First-principles data

| Compound | Space group | System | Theory | Remark | Result |
|---|---|---|---|---|---|
| orthorhombic TaNbCo(110) slab | Fmmm, no. 69 | 6.4 Å film | HSE12 | - | workfunction 4.17 eV |
| Sc2CrCo3 | C2/m | - | SevenNet-l3i5 (machine-learned potential) | - | volume 13.8 A^3/atom |
| YPtPdIn | - | slab cut parallel to the (110) plane, about 12 Å thick, with Ga for the outermost In | HISS | - | workfunction 3.42 eV |
| monoclinic Mg2C3 | C2/m, no. 12 | cadmium substituting for magnesium, 1 in 24 | OFR2 | doubtful: it includes the strain energy of another functional's geometry | substitutional energy 2.08 eV |
| In2Cu2Hf2Se5S | Pm | - | r2SCAN meta-GGA | - | average distance between Se and its 3 nearest neighbours 2.602 angstrom; average distance between S and its 3 nearest neighbours 2.454 angstrom |
| monoclinic Hf5S6Se2Te2 | Cm, no. 8 | neutral missing tellurium atom (site 1 of 2), 30-atom cell, from the pure elements | PET-OMat-S+D3(BJ) (machine-learned potential) | - | formation enthalpy 2.48 eV |
| tetragonal NbSn2(101) slab | I4/mcm, no. 140 | 10.8 Å film | DFT-LDA | - | workfunction 4.38 eV |
| MgRh2Si | Fm-3m | (110) surface, 6.3 Å film | r²SCAN+D3(BJ) | - | D(E) averaged from about 0.2 eV below to about 0.2 eV above E_F 0.466 states/eV per atom |
| HfFe5 | F-43m | - | r2SCAN meta-GGA | - | bulk modulus K 166 GPa |
| YMnPdSi2 | I-4m2 | (100) surface, 6.0 Å film | r2SCAN meta-GGA | - | magnetic moment 0.82 μB/atom |
| tetragonal ordered Ta2W0.5Mo0.5(110) slab | P4/mmm, no. 123 | 4.5 Å film | HSE12s+SOC | doubtful | D(E) averaged from about 0.2 eV below to about 0.2 eV above E_F 0.832 states/eV per atom |
| Hf2Sn2S7Se | P3m1 | neutral Hf vacancy (site 1 of 2), 36-atom cell | HSE06+D3(BJ) | - | calculated largest gap near E_F 1.486 eV; calculated occupied-unoccupied gap 1.486 eV |
| MgScAu4Al2 | R-3m | neutral Au vacancy (next to 4 Al, 6 Au, 3 Mg and 1 Sc), 32-atom cell, from the pure elements | SevenNet-l3i5 (machine-learned potential) | - | formation enthalpy 0.69 eV |
| tetragonal Ta4Ru | I4/m, no. 87 | - | r²SCAN+D3(BJ) | - | volume 16.8 A^3/atom |
| monoclinic Ta3WS7Se | Cm, no. 8 | neutral native sulfur interstitial, 36-atom cell | rev-vdW-DF2 | - | D(E) averaged from about 0.4 eV below to about 0.4 eV above E_F 0.494 states/eV per atom |
| CaMg8Pd4 | C2/m | - | r2SCAN meta-GGA | - | D(E) averaged from about 0.4 eV below to about 0.4 eV above E_F 0.394 states/eV per atom |